Calculated properties

* (111) surface of silicon with one H atop every top-layer Si atom, etch step (*Si)3SiCl + Cl2(g) → (*Si)2SiCl2 + *SiCl (Cl2 breaking the Si-Si back bond), lateral cell area of 1.15 nm²: transition-state theory on r2SCAN+rVV10 (remark: this method missed its lab check on barriers; a lower path may exist) log10 of the rate of passing over the activation barrier in s⁻¹ per available site, gas reactant at 1 Torr, 25 °C -11.5, log10 of the rate of passing over the activation barrier in s⁻¹ per available site, gas reactant at 1 Torr, 250 °C -5.5, log10 of the rate of passing over the activation barrier in s⁻¹ per available site, gas reactant at 1 Torr, 600 °C -2.2, base-10 logarithm of the forward rate constant in s⁻¹ at 25 °C, with the adsorbed state as the initial state -5.0, base-10 logarithm of the forward rate constant in s⁻¹ at 250 °C, with the adsorbed state as the initial state 2.3
* dried a-SiO₂ with strained, exposed Si atoms and 1.4 free OH groups per nm², C atom (bonded to 3 H and C) of intact adsorbed EtCOOH, at a coverage of 0.69/nm²: HSE06 ΔSCF on r2SCAN+rVV10 geometries (remark: its lab check passed, but had no case like this; one small patch, and a learned potential made the glass; the surface is metastable, as it has a lower form; at best metastable, as a reacted form is lower) binding energy E_b of the carbon 1s level with respect to the vacuum level of the surface without adsorbates (calibrated to one measured line) 291.43 eV
* amorphous HfO₂ with 6.7 OH per 100 Å² of surface, reaction [C4H9S]* + Hf(NEtMe)4 → NEtMe* + [C4H9S]Hf(NEtMe)3 (Hf(NEtMe)4 = tetrakis(ethylmethylamido)hafnium) at a full inhibitor layer of butanethiol (bound by BuSH + OH* → C4H9S* + H2O; 3.3 per nm²), less one molecule per cell,, lateral cell area: 1.19 nm²: r2SCAN+rVV10 (remark: not checked against measurements; one patch of a glass that a learned potential made) energy of the adsorbed products relative to the separated reactants 0.29 eV
* a-GaZnO (Ga:Zn = 5:1), O atom (bonded to 2 Ga and 1 Zn; 3.07 Å from the defect) at an O vacancy (charge 0; the missing O was bonded to 3 Ga; nearest metals Ga at 1.5 Å, Ga at 1.9 Å, Ga at 2.5 Å, Ga at 3.1 Å and Ga at 3.5 Å): HSE06 on r2SCAN geometries (remark: such values missed their lab check; a learned potential made the glass) ¹⁷O quadrupolar coupling constant C_Q 5.43 MHz
* adsorbed SiH on Mo(110) with preadsorbed Si at 14.3 atoms/nm², simulation cell of 1.12 nm² in the surface plane: rev-vdW-DF2 (remark: the surface itself rearranges) Bader net charge Q_ads -0.12 e, adsorption-induced work function change -0.07 eV, highest-frequency harmonic mode of the adsorbate 2087 cm-1
* cubic V [Im-3m], H interstitial defect, lowest-energy site, H coordinated by 4 V, relative to gas-phase H₂: r2SCAN+rVV10 on rescaled r2SCAN geometries (remark: run without spin, though r2SCAN would give the crystal moments) solution energy E_sol excluding zero-point energy -0.50 eV, dissolution energy with r2SCAN zero-point correction -0.38 eV
* amorphous mixed oxide of indium, gallium and zinc in the atomic proportions 2:1:1, O atom (bonded to 1 In and 4 Zn; to 1 In and 3 Zn without the defect; 3.06 Å from the defect) at an O vacancy holding one H (charge -1; as H on metal; the missing O was bonded to 3 In and 1 Zn; nearest metals In at 2.0 Å, In at 2.1 Å, Zn at 2.3 Å, In at 2.5 Å and Zn at 3.3 Å): DFT (r2SCAN) (remark: such values missed their lab check; a learned potential made the glass; it may ionize in a larger cell; metals trap two of the electrons, and in HSE06 such forms are almost never as stable as charge +1; includes a lasting rearrangement of the glass) ¹⁷O quadrupolar coupling constant C_Q 1.80 MHz, quadrupolar asymmetry parameter η_Q 0.22
* amorphous InGaZnO4, O atom (bonded to 2 In and 1 Zn; 3.72 Å from the defect) at an O vacancy holding one H (charge +1; as H on metal; the missing O was bonded to 1 In, 1 Ga and 1 Zn; nearest metals Ga at 2.0 Å, Zn at 2.0 Å, In at 2.5 Å, Zn at 3.2 Å and In at 3.4 Å): HSE06 on r2SCAN geometries (remark: such values missed their lab check; a learned potential made the glass) ¹⁷O quadrupolar coupling constant C_Q 5.24 MHz
* tetragonal HfSiO₄ [I4₁/amd], P dopant on a Si site, minimum-energy configuration at every charge state: DD-r2SCAN (remark: not checked against measurements) relaxation volume ΔV_rel of the +1 charge state, Fermi energy at the valence band edge -1.8 Å³, defect relaxation volume in charge state +1 at E_F = E_CBM 2.1 Å³, dΔE_f/dε for (001) in-plane biaxial strain (positive in tension), q = +1, ε_F = 0 at the VBM 0 meV/%, strain derivative of the defect formation energy under uniaxial tension along [100], charge state +1, Fermi level at the VBM 0 meV/%
* amorphous mixed oxide of indium, gallium and zinc in the atomic proportions 3:1:2, O atom (neighbours Ga at 1.86 Å (which has 4 O), In at 2.11 Å (5 O), In at 2.22 Å (5 O); 3.56 Å from the defect) at an O vacancy holding one H (charge -1; as H on metal; the missing O was bonded to 4 In; nearest metals In at 1.9 Å, In at 2.0 Å, In at 2.3 Å, In at 2.3 Å and Ga at 3.5 Å): HSE06 ΔSCF on r2SCAN geometries (remark: not checked against measurements; a learned potential made the glass; metals trap two of the electrons, and in HSE06 such forms are almost never as stable as charge +1; without the cell's charged background, about 0.2 eV higher per unit of positive charge) XPS chemical shift ΔE_b of the O 1s level relative to its mean in the defect-free film -0.37 eV
* the gas-phase dissociation GeBrI2⁻ → GeBrI + I⁻: ωB97M-V//ωB97X-D3(BJ) (remark: not checked against measurements) dissociation energy D_0 1.77 eV
* an extra Cu atom in amorphous Pd80Si20, relaxed from the largest voids, mean over sites: PBEsol on r2SCAN geometries (remark: not checked against measurements; a learned potential made the glass; some hops end in hardly any well) solution energy at the transition state of the lowest-barrier hop (bulk Cu reference) 1.27 eV